Computed values

r²SCAN+rVV10 gives a Nb(110)/ZrO2(001) (baddeleyite type) stack (remark: this method failed a lab check: a work of adhesion's change between two substrates) an ideal work of separation of 2.42 J/m^2, an adhesion energy W_ad (capped at twice the metal's surface energy) of 2.42 J/m^2 and an equilibrium contact angle of 91.3 degrees.
r²SCAN+rVV10 predicts that Fm-3m TaC(100) on Fm-3m NaBr(100) (remark: this method failed a lab check: work of separation) has an ideal work of separation of 0.378 J/m^2.
r²SCAN+rVV10 predicts that the cubic CsF(100)/cubic Y2O3(110) interface has an ideal work of separation of 0.803 J/m^2, a minimum atom–atom distance between film and substrate of 2.22 Å and an interfacial dipole of -1.42 eV.
r²SCAN+rVV10 gives the perovskite LaLuO3(100)/cubic CdS(110) interface an ideal work of separation of 1.17 J/m^2, a minimum atom–atom distance between film and substrate of 2.18 Å and an interfacial dipole of -0.949 eV.
r²SCAN+rVV10 gives the orthorhombic GaO2H(100)/orthorhombic AlO2H(100) interface an ideal work of separation of 1.72 J/m^2, a minimum atom–atom distance between film and substrate of 2.01 Å and an interfacial dipole of 0.386 eV.
r²SCAN+rVV10 predicts that P-3m1 MgI2(0001) on Cmc21 HfGeTe4(010) has an ideal work of separation of 0.154 J/m^2, a minimum atom–atom distance between film and substrate of 3.75 Å and an interfacial dipole of -0.129 eV.
r²SCAN+rVV10 predicts that the hexagonal WN(0001)/fcc Cu(111) interface, lattice match 3 has an ideal work of separation of 4.77 J/m^2, a minimum atom–atom distance between film and substrate of 2.48 Å and a contact potential difference of 0.307 eV.
r²SCAN+rVV10 predicts that Cmcm HfGe2(010) on I-4 Cu2ZnGeTe4(001) (remark: this method failed a lab check: work of separation) has an ideal work of separation of 1.76 J/m^2.
r²SCAN+rVV10 predicts that C2/m As2Te3(001) on P-3m1 Sm2O2S(01-11) has an ideal work of separation of 0.529 J/m^2, a minimum atom–atom distance between film and substrate of 3.11 Å and an interfacial dipole of 0.0461 eV.
r²SCAN+rVV10 gives the hexagonal BN(0001)/tetragonal SrAu2O4(112) interface, lattice match 2 an ideal work of separation of 0.349 J/m^2, a minimum atom–atom distance between film and substrate of 1.60 Å and an interfacial dipole of -0.218 eV.
r²SCAN+rVV10 predicts that the orthorhombic Cu3Sn(100)/tetragonal Mo5Si3(101) interface has an ideal work of separation of 3.02 J/m^2, a minimum atom–atom distance between film and substrate of 2.41 Å and a contact potential difference of 0.203 eV.
r²SCAN+rVV10 predicts that the orthorhombic PtSi(101)/hexagonal Hf(0001) interface has an ideal work of separation of 4.26 J/m^2, a minimum atom–atom distance between film and substrate of 2.59 Å and a contact potential difference of 0.438 eV.